{"formula": "CuNaKAs", "sg": "Pmmn", "xc": "r2SCAN", "net spin moment [Bohr magnetons per atom]": 0.00}